DFT results

Q: What does PET-MAD-S 1.6+D3(BJ) (machine-learned potential) give for CdZn3S3Se [P3m1]?
A: The volume is 21.4 Å³/atom.